Simulation summary

aqueous SiF<sub>3</sub>-OSi(OH)<sub>2</sub>F + OH⁻ reaction (Si–O cleavage, SiO<sub>2</sub> cluster model), plus 3 explicit H2O, etchant conc. 1 M, proceeding associatively on a path other than the lowest found | PBE0-D3(BJ)/SMD//B3LYP-D4 (remark: this method missed its lab check; the vibrations don't confirm a saddle) | largest free energy barrier at 25 °C measured from the reactants or any preceding minimum 71.1 kJ/mol
aqueous cleavage of the Si-F bond of Si(OH)3-F by water (helped by F⁻), with 3 extra explicit water molecules and 1 M etchant, via an associative route | r2SCAN-D4/SMD//B3LYP-D4 (remark: this method missed its lab check) | largest free energy barrier at 25 °C measured from the reactants or any preceding minimum 53.6 kJ/mol | common logarithm of the transition-state theory (TST) rate per bond per second in 1 molar etchant at 25 °C 3.4